Computed values

Within r2SCAN on r2SCAN+rVV10 geometries, a free-standing (100) film of 6 cation layers cut from polar orthorhombic (Pca21) HfO2 (polar axis c, at +3% biaxial strain, bare) (remark: not checked against measurements) is found to have a total energy of the uncleaved crystal at matching strain relative to that of undeformed monoclinic bulk (space group P21/c) of 134.6 meV per cation. An O atom (bonded to 2 In and 2 Zn; 3.50 Å from the defect) at interstitial H (charge -1; as a hydroxyl; nearest metals Zn at 2.3 Å, Ga at 2.5 Å, Zn at 2.6 Å, In at 2.8 Å and Zn at 2.9 Å) in amorphous In-Ga-Zn oxide (In:Ga:Zn = 4:2:3) was studied in HSE06 on r2SCAN geometries (remark: such values missed their lab check; a learned potential made the glass; it may ionize in a larger cell; metals trap two of the electrons, and in HSE06 such forms are almost never as stable as charge +1; includes a lasting rearrangement of the glass), where its C_Q (e²qQ/h) of ¹⁷O equals 4.55 MHz. Within r²SCAN, manganese substituted for silicon at the coincidence interface between silicon-terminated CoSi₂(111) and beta-Si₃N₄(0001) (substituting on the most open Si site, one solute atom per 0.49 nm², matched at 4:1 surface cells, rotated by 0°, Si₃N₄ strained by -1.2% and -1.2%) (remark: not checked against measurements; an idealized interface, with no sites tried inside the Si3N4) is found to have a bulk-to-segregation-site energy difference for the solute, substitutional in bulk CoSi₂ as reference (negative = exothermic segregation) of -0.20 eV. Within ωB97M-V//ωB97X-D3(BJ), the homogeneous gas reaction in which MoOF₄ and AlI₃ swap ligands to yield MoOF₃I and AlFI₂ (remark: not checked against measurements) is found to have a ΔH of reaction at 298 K of -5.4 kJ mol⁻¹, a Gibbs free energy of reaction at 100 °C and 1 bar of -15.1 kJ mol⁻¹, a Gibbs free energy of reaction at 200 °C and 1 bar of -18.0 kJ mol⁻¹, a Gibbs free energy of reaction at 300 °C and 1 bar of -21.0 kJ mol⁻¹ and a Gibbs free energy of reaction at 400 °C and 1 bar of -24.0 kJ mol⁻¹. the gas-phase reaction Mo(CO)5 + Si(OH)(OSiH3)3 → MoH(OSi(OSiH3)3)(CO)5 (second reactant: a molecular model of a lone silanol; surface modeled: silica) was studied in ωB97X-D3(BJ), where its atomic charge of Mo in the first reactant from Hirshfeld population analysis equals 0.27 e, its internuclear distance of the reacting H–O bond in the second reactant equals 0.96 Å and its BO_Mayer(H–O) of the reacting bond in reactant 2 equals 0.93. The step (edge ∥ [011]) on the (100) surface (Al termination) of cubic ruthenium aluminide in Pm3̄m, cubic (unreconstructed, one layer high, from the vicinal (6 -1 1) surface with terraces 12.6 Å wide, second lowest-energy edge termination in PBEsol at midway chemical potentials, whose least coordinated atom is Al with 4 neighbours, with 1 more Al atom per period than the crystal and its terraces would have) was studied in GGA-PBEsol (remark: the same calculation in r2SCAN+rVV10 missed its lab check), where its step-edge formation energy per repeat (Δμ at the centre of the window between the elemental limits) equals 1872 meV, its step formation energy β per unit length (chemical potentials halfway between the elemental limits) equals 444.6 meV/Å, its step formation energy per period in the Ru-rich limit (μ_Ru of pure Ru) equals 2486 meV and its step formation energy per period in the Al-rich limit (μ_Al of pure Al) equals 1258 meV. The reaction C3H9OSi* + H2O → C3H10OSi + OH* at a full inhibitor layer of (dimethylamino)trimethylsilane (bound by SiMe3(NMe2) + H* → SiC3H9* + C2H7N; 3.4 per nm²) on amorphous TiO2 with 4.1 OH per nm² (1.46 nm² cell) was studied in rev-vdW-DF2//r2SCAN+rVV10 (remark: r2SCAN+rVV10 missed its lab check on layers' densities and losses; one patch of a glass that a learned potential made), where its ΔE‡ (from the adsorbed state) equals 0.78 eV, its transition-state level, with the zero of energy at the separated reactants equals 0.39 eV, its E(adsorbed products) − E(separated reactants) equals 0.31 eV, its ΔE, separated reactants → separated products equals 0.63 eV and its by-product desorption energy equals 0.32 eV. Within r²SCAN, Rh self-diffusion along the Σ5 (001) twist grain boundary in fcc Rh (remark: this method missed its lab check) is found to have a rhodium vacancy migration barrier in the [310] direction of 0.37 eV and a rhodium vacancy migration barrier in the [1̄30] direction of 0.38 eV. Within rev-vdW-DF2//r2SCAN+rVV10, the reaction O-H* + RuO4 → O-RuO3(OH)* at a full inhibitor layer of butylphosphonic acid (bound by BuPO3H2 + OH* → PC4H10O3* + H2O; 3.4 per nm²) on amorphous SiO₂ surface bearing 4.1 OH groups per nm² (1.45 nm² supercell) (remark: not checked against measurements; one patch of a glass that a learned potential made; the slab has a lower form) is found to have a transition-state level, with the zero of energy at the separated reactants of 1.64 eV, a ΔE‡ (from the adsorbed state) of 2.18 eV, a shift of the transition-state energy by the inhibitor, inhibited less uninhibited surface, each at its best site of 0.93 eV and an E(adsorbed products) − E(separated reactants) of 1.66 eV. Ni(CO)₄ on Ni/Si-terminated NiSi(111) with 5.2 preadsorbed Si atoms per nm² (surface cell area 1.16 nm²) was studied in rev-vdW-DF2 (remark: the surface itself rearranges; an adsorbed state may be short-lived), where its net charge of the adsorbed species by Bader analysis equals -2.49 e, its adsorbate-induced work function change equals 0.19 eV and its highest harmonic wavenumber of the adsorbate equals 2049 1/cm. The etch step (*Ge)SiCl3 + Cl(g) → *Ge• + SiCl4(g) (Cl• breaking the last Si-Ge back bond, from the Si side; once the site has reacted with 2 Cl2; Ge in place of two of the site's Si neighbours) on Si(100)-(2×1), with one Cl on each dimer atom (1.18 nm² cell) was studied in HSE06-D3(BJ)//r2SCAN+rVV10 with a CCSD(T) cluster correction (remark: not checked against measurements; includes the strain of a crowded layer; without the halogen atom's spin-orbit coupling), where its adsorption energy of the reactant in the initial state, negative when bound equals -0.12 eV. A Pd_Si center in 4H-silicon carbide (Si_h site, net magnetic moment 3 μB when the charge is -1 and 2 μB when it is -2) was studied in HSE (remark: such values missed their lab check), where its PL FWHM (0 K, hole capture, initial charge -2) equals 0.34 eV. Within LAK, cubic ScRu₃C in Pm3̄m, cubic (DFT-r2SCAN optimised crystal structure) is found to have a Fermi velocity averaged over the Fermi surface of 5.33 ×10⁵ m/s. An O atom (neighbours Ga at 1.87 Å (which has 4 O), Zn at 2.01 Å (4 O), In at 2.20 Å (5 O); 3.89 Å from the defect) at an O vacancy holding one H (charge -1; as H on metal; the missing O was bonded to 3 In and 1 Ga; nearest metals Ga at 2.0 Å, In at 2.2 Å, In at 2.3 Å, In at 2.7 Å and In at 3.0 Å) in low-density non-crystalline InGaZnO₄ (mass density 5.53 g/cm³) was studied in LAK ΔSCF on r2SCAN geometries (remark: not checked against measurements; a learned potential made the glass; metals trap two of the electrons, and in HSE06 such forms are almost never as stable as charge +1; without the cell's charged background, about 0.2 eV higher per unit of positive charge), where its ΔEB(O 1s) with respect to the pristine-film O average equals -0.13 eV. the gas-phase reaction CHCCHCCHCHO → CHCCCCHCHO + H was studied in CCSD(T)//PBE0-D3(BJ) (remark: not checked against measurements), where its molar reaction enthalpy at 298 K equals 340.9 kJ mol⁻¹. the reaction InF(OH)₂(g) + e⁻ → In(OH)₂⁺(g) + F(g) + 2e⁻ was studied in ωB97M-V//ωB97X-D3(BJ) (remark: not checked against measurements), where its thermochemical threshold at 0 K equals 12.29 eV. the gas-phase reaction Ru(acac)2(CO)2 → Ru(acac)2(CO) + CO (acac: acetylacetonato) was studied in PBE0-D3(BJ), where its reactant Ru-C distance to the leaving group equals 1.863 Å, its overall Wiberg-Mayer bond order between the leaving ligand and the rest of the complex equals 1.06, its relaxed force constant of the breaking bond equals 314 N/m, its q_Bader(leaving ligand) in the reactant equals -0.11 e and its bond snapping energy (electronic, unrelaxed fragments) equals 228 kJ mol⁻¹. Within harmonic transition-state theory on rev-vdW-DF2, the reaction CH3C(C)CHC(C)CH3* → CH3C(C)CHCCH3* + C* on Ru(0001) (remark: this method missed its lab check on barriers) is found to have a log10 of the forward rate constant in s⁻¹ at 200 °C of -4.0, a log10 of the forward rate constant in s⁻¹ at 300 °C of -1.0, a log10 of the forward rate constant in s⁻¹ at 400 °C of 1.1 and a log10 kb (s⁻¹ per site, unit coverages) at 300 °C of 2.7. A Ga atom (bonded to 4 O; 3.70 Å from the defect) at an O vacancy holding one H (charge -1; as H on metal; the missing O was bonded to 2 In, 1 Ga and 1 Zn; nearest metals Ga at 1.9 Å, Zn at 1.9 Å, In at 2.1 Å, In at 2.3 Å and In at 3.7 Å) in amorphous mixed oxide of indium, gallium and zinc in the atomic proportions 3:1:2 was studied in r²SCAN (remark: not checked against measurements; a learned potential made the glass; metals trap two of the electrons, and in HSE06 such forms are almost never as stable as charge +1; without the cell's charged background, about 0.2 eV higher per unit of positive charge; with the core hole its sign may differ), where its initial-state chemical shift of the Ga 1s binding energy from its mean in the defect-free film equals -0.27 eV and its Ga 1s binding energy shift in the initial-state approximation, relative to the same atom without the defect equals -0.08 eV. Within r2SCAN+rVV10, the reaction HF(g) → HF(surface, split or whole) on HF/a-Al₂O₃ (coverage 7.2 nm⁻², clean starting surface) (1.11 nm² surface cell) (remark: not checked against measurements; a rebuilt layer, which a real surface needn't reach; one patch of a glass that a learned potential made) is found to have a ΔEr averaged over coverage from 0 to this value of -1.73 eV and a mean reaction energy between 5.4 nm⁻² and this coverage of -1.26 eV. Within transition-state theory on rev-vdW-DF2//r2SCAN+rVV10, the reaction Ru(EtCp)2 → C14H17Ru* + H* (by C-H scission; Ru(EtCp)2 = bis(ethylcyclopentadienyl)ruthenium) at a full inhibitor layer of (dimethylamino)trimethylsilane (bound by SiMe3(NMe2) → SiC5H14N* + ½ H2; 2.0 per nm²) on clean Mo(110) surface (supercell area 1.54 nm², p_gas = 10 Pa) (remark: not checked against measurements; assumes that the H is carried off; the inhibitors move aside, over an unknown barrier; with estimated vibrations) is found to have a base-10 logarithm of the per-site net rate in s⁻¹ at 150 °C, assuming no competing reactions of -8.0, a base-10 logarithm of the per-site net rate in s⁻¹ at 250 °C, assuming no competing reactions of -6.8 and a base-10 logarithm of the per-site net rate in s⁻¹ at 350 °C, assuming no competing reactions of -5.9. HMe-amd adsorbed on Al/Ir-terminated IrAl(110) (HMe-amd: N,N'-dimethylacetamidine) was studied in rev-vdW-DF2 (remark: this method missed its lab check), where its adsorption energy (negative values indicate binding) equals -1.66 eV and its formation energy (gas-phase references: CH₄, NH₃, H₂) equals 2.88 eV. gaseous TaCl4(NHMe) (name: tetrachloro(methylamido)tantalum) was studied in binary-encounter-Bethe (BEB) theory on Hartree-Fock orbitals with an ωB97M-V threshold (remark: not checked against measurements; Hartree-Fock's electronic state may differ from DFT's), where its total electron-impact ionization cross section at 100 eV equals 19.8 Å², its total electron-impact ionization cross section at 200 eV equals 15.6 Å², its total electron-impact ionization cross section at 500 eV equals 9.12 Å² and its total electron-impact ionization cross section at 1000 eV equals 5.51 Å². Ti vacancy in TiSi2 in Fddd (with a the shortest axis and c the longest) was studied in GGA-PBEsol (remark: the same calculation in r2SCAN missed its lab check on diffusion in compounds), where its activation energy for migration along [100] equals 3.83 eV, its activation energy for diffusion along a (formation + migration), stoichiometric crystal at 300 °C equals 6.36 eV, its b-axis migration barrier equals 3.83 eV, its Qb (formation plus migration), stoichiometric composition at 300 °C equals 6.36 eV, its migration energy Em (∥ c) equals 3.83 eV and its c-axis diffusion activation energy Q, E_f + Em, stoichiometric composition at 300 °C equals 6.36 eV. Within r2SCAN+rVV10, wurtzite AlN with Mg on 25% of the cation sites and Ta on 12.5% of the cation sites ((0001) film at 0% biaxial strain, one quasi-random Al30Mg12Ta6N48 cell) (remark: not checked against measurements) is found to have a unit-cell parameter a of 3.218 Å and a lattice constant c of 5.051 Å. an O vacancy near the interface of amorphous HfO2 on amorphous In3GaZn2O8 (0.5 Å into the amorphous In3GaZn2O8 from interface 1, total charge +2, reaction: H in the O vacancy + H on a nearby anion → the vacancy + H2) was studied in HISS + transition-state theory with a kT/h prefactor (remark: one path at one site in one model; not checked against measurements), where its zero-point-corrected log10 of the reverse reaction rate in s⁻¹ at 125 °C equals 10.9 and its zero-point-corrected log10 of the reverse reaction rate in s⁻¹ at 400 °C equals 12.0. interstitial H near the interface of amorphous SiO2 on amorphous InGaZnO4 (1.0 Å into the amorphous InGaZnO4 from interface 1, bonded to 1 O at charge +1, bonded to 2 Ga at charge -1) was studied in r²SCAN (remark: one site in one model; a metastable level in HSE06; the glass itself may hold the carrier; the same calculation in HSE06 missed its lab check), where its thermodynamic charge-state transition energy (0/-1) measured from the valence band top of amorphous InGaZnO₄ equals 0.84 eV. gaseous Mo(NtBu)H⁻ (triplet, anion of: (tert-butylimido)hydridomolybdenum) was studied in ωB97M-V//ωB97X-D3(BJ) (remark: the singlet is spin-contaminated, so the true gap is probably about twice this; a ground state's spin is unsure), where its electronic energy of the singlet state with respect to the triplet state equals 0.41 eV. Within CCSD(T)//ωB97X-D3(BJ), ion-pair production in the gas phase (e + (COF)₂ → CFCFO⁺ + O⁻ + e) (parent molecule: oxalyl fluoride) (remark: not checked against measurements) is found to have a thermochemical threshold at 0 K of 16.68 eV. Within r²SCAN, a Mg_Sn center in rutile tin dioxide (net charge -2 e) is found to have an average Bader charge of 6 O atoms 2.1 Å from the defect center of -1.32 e, an average Bader charge of 2 Sn atoms 3.1 Å from the defect center of 2.56 e, an average Bader charge of 4 O atoms 3.6 Å from the defect center of -1.29 e and an average Bader charge of 3 Sn atoms 3.7 Å from the defect center of 2.56 e. the gas-phase dissociative ionization e⁻ + BMe3(PH3) → BMe2(PH3)⁺ + CH3 + 2 e⁻ was studied in PBE0-D3(BJ)//ωB97X-D3(BJ) (remark: not checked against measurements), where its thermochemical threshold at 0 K equals 9.02 eV. Within PBEsol ΔSCF on HSE06 geometries, a Si atom (bonded to 4 O at 1.61 to 1.64 Å; 3.3 Å from the defect's centre; 3.0 Å into the amorphous SiO2 from the interface) at interstitial H (charge +1; 4.5 Å into the amorphous SiO2 from the interface) in a stack of SiO2 on Si0.75Ge0.25(001) strained to Si (remark: atoms' shifts narrowly missed their lab check; one small model of the interface; the alloy is an ordered stand-in; the frozen core made Si's shifts 12% too large in test molecules; includes this model's interface dipole) is found to have a Si 2p XPS peak shift towards higher binding energy from the mean peak position inside defect-free Si₀.₇₅Ge₀.₂₅ of 4.61 eV, a Si 2p initial-state shift with respect to the average binding energy in the interior of the Si₀.₇₅Ge₀.₂₅ without the defect of 2.38 eV and a Si 2p core-level shift due to final-state screening, measured from the interior average of the Si₀.₇₅Ge₀.₂₅ with the defect absent of 2.23 eV.